Calculated properties

## Sc3MoC4 (Immm)
r²SCAN results
ω_p: 3.20 eV
rms band velocity at the Fermi level: 3.87 ×10⁵ m/s
electrical resistivity times electron MFP: 20.3 ×10⁻¹⁶ Ω m²
minimum plasma energy ħω_p: 1.89 eV
maximum plasma frequency: 4.42 eV
ρλ along the most favorable axis: 11.3 ×10⁻¹⁶ Ω m²

## CsRhUSe3 (Cmcm)
r²SCAN+rVV10 results
formation enthalpy: -1.24 eV/atom

## Zr4IrZn3 (Pmmm)
r²SCAN results
ε_2^inter(3 eV): 13
ε_2^inter(5 eV): 9.9

## BaLaIrO6 (P312)
r²SCAN results
magnetic moment per atom: 0.22 μB per atom

## finnemanite (Pb5As3O9Cl)
r²SCAN results
ab-plane effective electron mass: 0.68 m_0
electron effective mass along the c axis: 0.55 m_0

## Ca3Ag3P (Cmcm)
r²SCAN results
CIE 1976 lightness: 77
redness (a*): 0.00
CIE b*: 11
C*: 11

## InGaNpCl6 (P42nm)
r²SCAN+U results
mean atomic volume: 34.5 Å^3/atom

## Pt2RhTe6 (C2/m)
r²SCAN+rVV10 results
formation enthalpy: -0.40 eV/atom